Computed values

Formula  Symmetry  Case  Theory  Remark  Isotropic component of the aluminum-27 hyperfine interaction [MHz]  b(²⁷Al) = (A$_∥$ − A$_{iso}$)/2 [MHz]
wurtzite AlN  P63mc  Zn on Al's site next to interstitial H, charge -1, spin 1/2, about Cs symmetry, nucleus: Al with 4 N at 1.87 to 1.90 Å, 4.0 Å from the atom with the most spin  r2SCAN on HSE06 geometries  this charge is never the stable one; the isotropic part lacks core polarization  29.8  2.47
alpha-Al2O3  R-3c  Re on Al's site, charge -1, spin 1/2, about C1 symmetry, nucleus: Al with 6 O at 1.81 to 2.00 Å, 3.28 Å from the atom with the most spin  PBEsol on HSE06 geometries  the isotropic part lacks core polarization  12.9  0.86